DFT results

α-alumina in R-3c, Cl–Ge complex (Cl_O–Ge_Al), defect charge of 0 | DFT-r2SCAN (remark: such values missed their lab check, which had only other elements) | initial-state Al 2p BE shift vs. pristine bulk (one atom at 2.5 Å from the defect center, lower-valued of 2 distinct environments there): -0.07 eV | Al 2p BE shift vs. defect-free bulk in the initial-state approximation (single atom 2.5 Å from the defect centre, higher-valued of 2 environments at this distance): 0.07 eV | ΔE_B(Al 2p) w.r.t. perfect bulk (initial-state approx., 1 atom, 3.1 Å from defect center): 0.16 eV
aqueous conversion of [In(NH3)3(H2O)3]³⁺ (octahedral, singlet) to [In(NH3)3(H2O)2]³⁺ (trigonal bipyramidal, singlet), balanced with H2O(l) | ωB97M-V/SMD//B3LYP-D4 with no outer waters (remark: not checked against measurements) | standard Gibbs energy change at 25 °C: 20.2 kJ/mol